Computed values

Q: What does r2SCAN molecular dynamics give for the recoil ejection of S2MoF3 from the surface of monolayer of MoS2, then modified (added F: 2.9 per nm²) (kick along the outward normal to the group S2MoF3 as a whole, which has 2 S-Mo bonds to the surface and whose S lies 3.93 Å below the highest atom, 1.40 nm² cell at 0 K, one trajectory after a recoil of 4.113 eV)?
A: The attractive force drawing S2MoF3 back to the surface after 27.66 fs is 2.04 eV/Å, the attractive force drawing S2MoF3 back to the surface after 60.35 fs is 2.24 eV/Å, the attractive force drawing S2MoF3 back to the surface after 99.58 fs is 1.97 eV/Å and the attractive force drawing S2MoF3 back to the surface after 158.42 fs is 0.26 eV/Å.